Calculated properties

With r2SCAN+SOC, we obtain for Ca5ZnPb3 (P63/mcm) (remark: doubtful: it includes the strain energy of another functional's geometry) a formation energy of -0.62 eV per atom. Calculations on Ni2MoSi2(100) surface (P4/mbm, No. 127) (10.1 Å film) with PBEsol yield a surface energy of 2.49 J/m².